First-principles data

crystal & system & theory & remark & result \\
\hline
the reaction TiBr4(g) + 4 SiH2I2(g) → TiSi2(s) + 2 SiI2(g) + 4 HBr(g) + 4 HI(g) & - & optB88-vdW//rev-vdW-DF2 & this method missed its lab check, putting depositions too far uphill & electronic energy change of the reaction, ΔE 8.68 eV; reaction free energy ΔG(T = 200 °C, p$_i$ = 1 bar for each gas) 5.26 eV; reaction free energy ΔG(T = 300 °C, p$_i$ = 1 bar for each gas) 4.63 eV; reaction free energy ΔG(T = 400 °C, p$_i$ = 1 bar for each gas) 3.99 eV \\
gaseous PtOF2⁻ & doublet, anion of: difluorooxoplatinum & ωB97M-V//ωB97X-D3(BJ) & - & quartet–doublet electronic energy gap (E$_Q$ − E$_D$) 0.40 eV \\